Calculated properties

According to HSEsol, a N-for-C substitution (NC) in CsC<sub>2</sub>O<sub>2</sub> in C2/m, #12 (1 in every 16 substituted) has a calculated widest gap near the Fermi level of 2.097 eV, a calculated gap between filled and empty levels of 2.097 eV, a net spin moment of the cell of 1 μB and a largest spin moment on one atom of 0.203 μB. In experiments on undoped AgGaO2 (β, cristobalite structure, Pna21), the band gap is 2.18 eV. At the r2SCAN+D3(BJ)-ATM level, a Cd-for-Ga substitution (CdGa) in beta-silver gallium oxide (1 in every 8 substituted) shows a calculated widest gap near the Fermi level of 0.387 eV and a calculated gap between filled and empty levels of 0.000 eV. According to LDA+U, a Cr-for-Ni substitution (CrNi) in trirutile-type nickel tantalate (dopant: Cr, 25%) (remark: doubtful: the moment doesn't fit the electron count, so bands are partly filled on this k-mesh) has a calculated widest gap near the Fermi level of 1.728 eV and a calculated gap between filled and empty levels of 0.000 eV. At the r2SCAN+D3(BJ)-ATM level, a Se-for-Cl substitution (SeCl) in AuRb<sub>4</sub>I<sub>2</sub>Cl in P2/m, #10 (1 in every 4 substituted) shows a calculated widest gap near the Fermi level of 2.684 eV and a calculated gap between filled and empty levels of 0.787 eV. At the r²SCAN level, an As-for-P substitution (AsP) (site 2 of 5) in Al<sub>5</sub>InP<sub>5</sub>Sb in Cm, #8 (1 in every 15 substituted) shows a calculated widest gap near the Fermi level of 1.085 eV and a calculated gap between filled and empty levels of 1.085 eV. At the DD-r2SCANH level, a neutral As-on-Li antisite defect (AsLi) in LiK<sub>2</sub>As in Cmcm, #63 (32-atom simulation cell) shows a calculated widest gap near the Fermi level of 1.478 eV and a calculated gap between filled and empty levels of 1.478 eV. According to evGW0@r2SCAN, In<sub>5</sub>AgS<sub>4</sub>Se<sub>4</sub> in P-42m, #111 has a calculated widest gap near the Fermi level of 1.180 eV and a calculated gap between filled and empty levels of 1.180 eV. According to HSE, neutral interstitial H (H<sub>i</sub>) in ordered InP<sub>0.25</sub>As<sub>0.75</sub> in Pm, #6 (32-atom simulation cell) has a calculated widest gap near the Fermi level of 0.584 eV and a calculated gap between filled and empty levels of 0.000 eV.